First-principles data

## monoclinic RbCN (space group Cc), at 0.5 GPa
PET-OMAD-S (machine-learned potential) results
G_VRH: 4.70 GPa
Young's modulus (Voigt–Reuss–Hill average): 12.85 GPa
Hill-averaged Poisson ratio: 0.368
longitudinal sound speed in the polycrystalline material: 3.014 km s⁻¹
aggregate shear-wave velocity VS: 1.377 km s⁻¹
Debye temperature ΘD from the average sound velocity: 158.2 K

## Bi4 In1 Se7 (space group P-3m1, #164)
rVV10 results
G_VRH: 16.76 GPa
Young's modulus (Voigt–Reuss–Hill average): 43.87 GPa
elastic constant C11: 69.69 GPa
elastic constant C12: 26.89 GPa
elastic constant C13: 28.38 GPa
elastic constant C33: 44.47 GPa

## Eu1 Ni4 Sb2 (space group I4/mcm, #140)
MACE-MPA-0 (machine-learned potential) results
G_VRH: 35.31 GPa
Young's modulus (Voigt–Reuss–Hill average): 95.12 GPa
total energy with respect to the R-3m structure: -60.63 meV per atom
Hill-averaged Poisson ratio: 0.347
longitudinal sound speed in the polycrystalline material: 4.150 km s⁻¹
aggregate shear-wave velocity VS: 2.010 km s⁻¹

## Ag1 Cl3 K1 (space group C2/c, #15)
DFT (PBEsol) results
G_VRH: 5.83 GPa
Young's modulus (Voigt–Reuss–Hill average): 15.40 GPa
total energy with respect to the R-3c structure: 38.30 meV per atom
Hill-averaged Poisson ratio: 0.321
longitudinal sound speed in the polycrystalline material: 2.698 km s⁻¹
aggregate shear-wave velocity VS: 1.386 km s⁻¹